First-principles data

| compound | space group | functional | remark | mixing energy relative to PbSO₃ and PbSeO₃ in the P21/m structure [meV per atom] |
|---|---|---|---|---|
| Pb₂SeSO₆ | Pm | WC | doubtful: it includes the strain energy of another functional's geometry | 0.020 |